Computed values

Crystal & Case & Functional & Remark & Isotropic HFCC of ²⁹Si [MHz] & ²⁹Si anisotropic hyperfine parameter b (with A∥ = a + 2b) [MHz] \\
\hline
diamond cubic silicon & complex formed by Te at a substitutional site and Bi at a substitutional site, charge 0, spin 1/2, about C3v symmetry, nucleus: Si with 4 Si at 2.35 to 2.36 Å, 5.72 Å from the atom with the most spin, mean of 6 alike & HSE06 & probably depends on the cell's size; the isotropic part lacks core polarization & -21.5 & -0.32 \\
4H-silicon carbide & complex formed by P on the Si site and B on the C site, 4H polytype, charge +1, spin 1/2, on the quasi-cubic site of C and the quasi-cubic site of Si, about C1 symmetry, nucleus: Si with 3 C at 1.87 to 1.90 Å and 1 B at 2.02 Å, 2.02 Å from the atom with the most spin & HSE06 & the isotropic part lacks core polarization & -3.25 & -16.3 \\